DFT results

Mg3MoN4 (magnesium molybdenum nitride) in Pmn2_1, Al_Mg defect, site 4b, x/a = 0.25, y/b = 0.33, z/c = 0.5 / HSE (remark: further charges may be stable) / E(+/0) - E_VBM 3.62 eV / donor ionization energy (+/0) 0.63 eV
Hf3P2 (hafnium phosphide) in Pnma, (001) surface, terminated by a half layer of P, with Hf beneath / r²SCAN / shift of the outer P atoms toward the vacuum, relative to the slab midplane -0.23 Å
Sc2S3 (scandium sulfide) in P-1, Hf_Sc defect, on the 2i (0.33, 0.84, 0.48) site / r²SCAN with HSE06 band edges / E(+/0) - E_VBM 2.19 eV / donor ionization energy (+/0) 0.04 eV
ScTa4B6 (scandium tantalum boride) in Cmmm, (021) surface, terminated by a half layer of Sc, with Ta beneath / r²SCAN / workfunction 3.58 eV
FeCo0.733Si0.267 in Pm-3m, substitutionally disordered alloy / r²SCAN / mixing enthalpy 78.5 meV atom⁻¹ / alloy interaction parameter 0.803 eV per shared site / net magnetic spin moment μ_spin 2.01 μ_B/atom / mass density 7.79 g/cc / excess volume over the linear Vegard interpolation between end members 2.5 %
BeZnSi2N4 in I-4, Zn_Be defect, at the defect's most favorable μ limit / r²SCAN with HSE06 band edges (remark: further charges may be stable) / defect formation energy ΔHD,q (q = 0, EF = EV) 0.00 eV
Rb2RuO4 (rubidium ruthenium oxide) in Pnma, (101) surface, terminated by 2 O, with Rb beneath, from the bulk band edges / HSE / EA 2.37 eV
2H-CuInO2 in P63/mmc, Cr on Cu's site / r²SCAN with HSE06 band edges / full width at half maximum of the emission band at room temperature for hole capture at charge 0 0.34 eV
CdPdF6 (cadmium palladium fluoride) in R-3, Vac_F defect / r²SCAN with HSE06 band edges / unpaired-electron count n_unp at a net charge of +1 0.00 / unpaired-electron count n_unp at a net charge of 0 1 / unpaired-electron count n_unp at a net charge of -1 0.00
Ba2ZnO3 (barium zinc oxide) in C2/c, (010) surface, terminated by 2 Ba, with 2 O beneath, from the bulk band edges / r²SCAN / ionisation energy 2.79 eV
ZnTe (zinc telluride), Te_Zn defect / r²SCAN+rVV10 with HSE06 band edges / E(−/2−) - E_VBM 1.48 eV / E_CBM - E(−/2−) 0.84 eV
CdZn3S4 (cadmium zinc sulfide) in P-43m, neutral Vac_Zn defect, Zn-rich regime / r²SCAN / change in total magnetic moment 0.0 μ_B
NaNiF3 (sodium nickel fluoride) in Pnma, (100) surface, terminated by 2 F, with Na beneath / r²SCAN+U / energy of filled surface states above the top of the valence band 0.26 eV / offset of the empty surface band minimum below the bulk CBM 0.50 eV / directionally averaged tensile surface stress -0.1 N/m
Sr3CaRhO6 in R-3c, (10-11) surface, ending in Sr over O, from the bulk band edges / r²SCAN / ionisation energy 3.19 eV
hexagonal La2O3 in P-3m1, C_La defect / HSE (remark: C_La(-3) can rearrange into a lower defect; C_La can rearrange into a lower defect; the host may rearrange around C_La(-3)) / E(+/3−) - E_VBM 4.03 eV / E_CBM - E(+/3−) 1.27 eV
Mg-Ti-Zn compound MgTi3Zn4 in Pmmm, (011) surface, MgZn-terminated, with TiZn beneath / r²SCAN / workfunction 3.86 eV
HfZrO4 (hafnium zirconium oxide) in Pc, (Ga_Hf + Y_Zr) complex, alloy in an ordered configuration / HSE (remark: the host may rearrange around Ga_Hf–Y_Zr(+2)) / total magnetic moment in charge state +2 2 μ_B
LuTaO4 in I41/a, interstitial H, in the growth that favours it most / r²SCAN with HSE06 band edges / defect formation enthalpy with the Fermi energy at midgap 1.29 eV
Nb3Si (niobium silicide) in I-4, (101) surface, Nb-terminated, with Nb and Nb beneath and, on the other side, Si-terminated, with Nb and 2 Nb beneath / r²SCAN / γ_avg 2.47 J/m^2 / average isotropic surface stress (positive = tensile) 2.5 N/m
Na2LiN3H6 in P4_2/m, Tb_Na defect, 2a site (0, 0, 0), in equilibrium with the host's decomposition products / r²SCAN with HSE06 band edges (remark: further charges may be stable) / defect formation energy ΔHD,q (q = +2, EF = EV) -4.97 eV / defect formation energy ΔHD,q (q = +1, EF = EV) -1.09 eV / defect formation energy ΔHD,q (q = 0, EF = EV) 2.87 eV
bixbyite Dy2O3, Fe_i defect / DD-RSH-CAM (remark: 4f levels left out) / acceptor ionization energy (0/−) 6.39 eV / E_CBM - E(0/−) 0.52 eV
AlN (aluminum nitride), (S_N + N_i) complex / HSE (remark: the host may rearrange around S_N–N_i(+2)) / total magnetic moment in charge state +2 0 μ_B
wurtzite BeO, (B_Be + Li_Be) complex / PBE0 / E(+/0) - E_VBM 0.70 eV / E(0/2−) - E_VBM 8.33 eV
MnGaGe in P4/nmm, (111) surface, ending in GaGe over 2 Mn / r²SCAN / directionally averaged tensile surface stress 0.8 N/m